Q: What does HSE06 give for a complex of hafnium-site scandium and hafnium-site silicon in hafnia (Pca2_1) (charge 0, spin 1/2, about C1 symmetry, nucleus: O with 1 Si at 1.77 Å, 1 Sc at 2.57 Å and 1 Hf at 2.65 Å, with the most spin) (remark: a lower, rearranged state exists; the electron may be partly the host's own)?
A: The ¹⁷O A-tensor eigenvalue of smallest magnitude is 69.8 MHz, the ¹⁷O A-tensor eigenvalue of intermediate magnitude is 70.7 MHz, the largest-magnitude principal value of the ¹⁷O hyperfine tensor is -293 MHz and the A_iso^core(¹⁷O) is 104 MHz.